Computed values

We ran r²SCAN on Mg<sub>6</sub>Al<sub>7</sub> [R-3m, #166] and found that its T<sub>c</sub> (μ* = 0.10) is 0.75 K and its T<sub>c</sub> (μ* = 0.16) is 0.00 K.

We ran r²SCAN on Ni<sub>2</sub>PdSb<sub>6</sub> [P-31m, #162] and found that its T<sub>c</sub> (μ* = 0.10) is 0.00 K and its T<sub>c</sub> (μ* = 0.16) is 0.00 K.

When CrB-type SrSi [Cmcm] is calculated with r²SCAN, the T<sub>c</sub> (μ* = 0.10) is 0.00 K and the T<sub>c</sub> (μ* = 0.16) is 0.00 K.

We ran r²SCAN on CaRu<sub>2</sub>P<sub>2</sub> [I4/mmm, #139] and found that its T<sub>c</sub> (μ* = 0.10) is 0.00 K and its T<sub>c</sub> (μ* = 0.16) is 0.00 K.

We ran r²SCAN on CaPt<sub>5</sub> [P6/mmm, #191] and found that its T<sub>c</sub> (μ* = 0.10) is 0.23 K and its T<sub>c</sub> (μ* = 0.16) is 0.00 K.

When Sc<sub>3</sub>NiZn<sub>2</sub> [P4/mmm, #123] is calculated with r²SCAN, the T<sub>c</sub> (μ* = 0.10) is 1.2 K and the T<sub>c</sub> (μ* = 0.16) is 0.31 K.

We ran r²SCAN on Y2Au3GaAl4 [P-4m2] and found that its T<sub>c</sub> (μ* = 0.10) is 0.66 K and its T<sub>c</sub> (μ* = 0.16) is 0.12 K.

When PaPt<sub>3</sub> [P6<sub>3</sub>/mmc, #194] is calculated with r²SCAN, the T<sub>c</sub> (μ* = 0.10) is 0.00 K and the T<sub>c</sub> (μ* = 0.16) is 0.00 K.

When AlTiN2 [P4/mmm] is calculated with r²SCAN, the T<sub>c</sub> (μ* = 0.10) is 3.9 K and the T<sub>c</sub> (μ* = 0.16) is 1.1 K.

We ran r²SCAN on Hf<sub>4</sub>BN<sub>3</sub> [Pm-3m, #221] and found that its T<sub>c</sub> (μ* = 0.10) is 6.0 K and its T<sub>c</sub> (μ* = 0.16) is 2.5 K.

We ran r²SCAN on silver subfluoride (Ag<sub>2</sub>F) and found that its T<sub>c</sub> (μ* = 0.10) is 0.00 K and its T<sub>c</sub> (μ* = 0.16) is 0.00 K.

When Sc<sub>3</sub>IrZn<sub>3</sub>Ge<sub>2</sub> [P-62m, #189] is calculated with PBEsol + SOC, the T<sub>c</sub> (μ* = 0.10) is 0.58 K and the T<sub>c</sub> (μ* = 0.16) is 0.00 K.

We ran PBEsol + SOC on Sr<sub>7</sub>Bi<sub>3</sub>O<sub>2</sub> [I4/mmm, #139] and found that its T<sub>c</sub> (μ* = 0.10) is 0.00 K and its T<sub>c</sub> (μ* = 0.16) is 0.00 K.

When Hf<sub>2</sub>V<sub>3</sub>Ni [R-3m, #166] is calculated with r²SCAN, the T<sub>c</sub> (μ* = 0.10) is 6.0 K and the T<sub>c</sub> (μ* = 0.16) is 3.0 K.

We ran r²SCAN on HfRuSb [F-43m] and found that its T<sub>c</sub> (μ* = 0.10) is 5.4 K and its T<sub>c</sub> (μ* = 0.16) is 2.8 K.

We ran r²SCAN on CaIrSi<sub>3</sub> [I4mm, #107] and found that its T<sub>c</sub> (μ* = 0.10) is 5.2 K and its T<sub>c</sub> (μ* = 0.16) is 2.3 K.

When Ga<sub>2</sub>Ti<sub>5</sub>N<sub>3</sub> [R-3m, #166] is calculated with r²SCAN, the T<sub>c</sub> (μ* = 0.10) is 6.1 K and the T<sub>c</sub> (μ* = 0.16) is 2.2 K.

We ran r²SCAN on LaPt<sub>2</sub>B [P6<sub>2</sub>22, #180] and found that its T<sub>c</sub> (μ* = 0.10) is 0.00 K and its T<sub>c</sub> (μ* = 0.16) is 0.00 K.

When Sc<sub>5</sub>Bi<sub>4</sub>Te [I4/m, #87] is calculated with PBEsol + SOC, the T<sub>c</sub> (μ* = 0.10) is 0.00 K and the T<sub>c</sub> (μ* = 0.16) is 0.00 K.

We ran PBEsol + SOC on LuPtIn [P-62m, #189] and found that its T<sub>c</sub> (μ* = 0.10) is 0.97 K and its T<sub>c</sub> (μ* = 0.16) is 0.24 K.

We ran r²SCAN on NbAs [P-6m2] and found that its T<sub>c</sub> (μ* = 0.10) is 0.00 K and its T<sub>c</sub> (μ* = 0.16) is 0.00 K.

When A15 W3Si [Pm-3n] is calculated with r²SCAN, the T<sub>c</sub> (μ* = 0.10) is 1.7 K and the T<sub>c</sub> (μ* = 0.16) is 0.40 K.

We ran r²SCAN on La<sub>2</sub>Cu<sub>2</sub>In [P4/mbm, #127] and found that its T<sub>c</sub> (μ* = 0.10) is 2.8 K and its T<sub>c</sub> (μ* = 0.16) is 1.4 K.

When ZrRuSb [F-43m] is calculated with r²SCAN, the T<sub>c</sub> (μ* = 0.10) is 9.2 K and the T<sub>c</sub> (μ* = 0.16) is 5.7 K.